Calculated properties

MACE-MPA-0 (machine-learned potential) run on rhombohedral ordered Si₂.₅Ge₁.₅C [R3m], P = 4 GPa (remark: doubtful: it relaxed to a cell whose proportions differ from the given one's by over 8%) finished: cell volume per atom = 16 Å³ per atom
r2SCAN run on Ba2CaAl [P4/mmm], on the lattice of Sr2CaAl finished: ρλ figure of merit for c-axis transport = 41.78 10⁻¹⁶ Ω m²